Zr-site Ge in amorphous Zr41Si11N48, mean over sites by RPBE on r2SCAN geometries (remark: not checked against measurements; a learned potential made the glass; some hops differ from the host atom's; sites were chosen for an easy hop of the host's atom) => defect-pair binding energy with a neighbouring V_Zr (positive: attractive, negative: repulsive) 0.38 eV